Calculated properties

With EAM (force field), we obtain for a (110)-oriented surface of Ti$_5$Co$_3$Al$_2$ intermetallic (space group P4/mmm, #123) (slab thickness = 4.0 Å) an E$_{surf}$ of 1.49 J m-2.
Calculations on a (010)-oriented surface of TiCo$_6$Al$_5$ intermetallic (space group Cmmm, #65) (slab thickness = 12.0 Å) with r²SCAN yield an E$_{surf}$ of 2.18 J m-2.
Calculations on the (100) surface of NbW2Mo4 (space group Fmmm) (6.3 Å film) with PBEsol yield an E$_{surf}$ of 3.74 J m-2.
With r²SCAN, we obtain for a (11$\bar{2}$0)-oriented surface of AlSnS$_2$ (aluminum tin sulfide) (space group R$\bar{3}$m, #166) (slab thickness = 6.9 Å) an E$_{surf}$ of 0.32 J m-2.
With PET-OMat-S (machine-learned potential), we obtain for a (10$\bar{1}$0)-oriented surface of Zr$_3$Ni$_4$Si$_2$ (zirconium nickel silicide) (space group P$\bar{6}$2m, #189) (slab thickness = 10.9 Å) an E$_{surf}$ of 1.99 J m-2.
With r²SCAN, we obtain for a (100)-oriented surface of MgCuZn$_2$Se$_4$ (magnesium copper zinc selenide) (space group I$\bar{4}$2m, #121) (slab thickness = 14.0 Å) an E$_{surf}$ of 0.56 J m-2.
Calculations on a (0001)-oriented surface of V$_4$Mo intermetallic (space group R$\bar{3}$m, #166) (slab thickness = 17.4 Å) with vdW-DF2 (remark: doubtful: it includes the strain energy of another functional's geometry) yield an E$_{surf}$ of 2.81 J m-2.
Calculations on a (110)-oriented surface of Ta$_2$Ru intermetallic (space group P4/mmm, #123) (slab thickness = 6.7 Å) with r2SCAN+D3(BJ) yield an E$_{surf}$ of 3.09 J m-2.